{"compound": "MoSi2 (moly disilicide)", "space_group": "No. 139", "system": "Mg_i diffusion", "method": "r2SCAN", "magnetic moment of Mg (in the lowest state) [μB]": 0, "relaxation volume (in the lowest state) [Å³]": 23.5, "shortest Mg-Si distance (in the lowest state) [Å]": 2.60, "shortest Mg-Mo distance (in the lowest state) [Å]": 2.67}
{"compound": "TaN (tantalum mononitride)", "space_group": "No. 187", "system": "Mg_i", "method": "r2SCAN", "magnetic moment of Mg [μB]": 0, "relaxation volume [Å³]": 14.7, "shortest Mg-N distance [Å]": 1.84, "shortest Mg-Ta distance [Å]": 2.37}